DFT results

crystal & symmetry & case & theory & remark & vacuum work function [eV] \\
\hline
Ag4Cu3 & I4mm & (100) surface, 4.2 Å film & r2SCAN+SOC & doubtful & 4.2 \\
Ti$_{3}$MoIr & Cmcm & (001) face, 6.6 Å film & MS0 & - & 4.5 \\